hybrid DFT (HSE06) run on Mn2Fe3 in Fmmm, at 6 GPa (remark: doubtful: it relaxed to a cell whose proportions differ from the given one's by over 8%) finished: net magnetic moment μ = 3.4 μB/atom